DFT results

| formula | system | functional | remark | log10 of the reverse rate coefficient in s⁻¹ per surface site at 300 °C, for unit coverages of the reacting species |
|---|---|---|---|---|
| loss of one H atom from adsorbed BH₃ to the Mo(321) surface, leaving BH₂* and H*, at a N(CH₃)₂ precoverage of 3.6 per nm² | supercell area of 1.11 nm² | harmonic transition-state theory on rev-vdW-DF2 | this method missed its lab check on clean surfaces' barriers; the layer rearranges into a higher form than its reference, and a lower one may exist | 8.0 |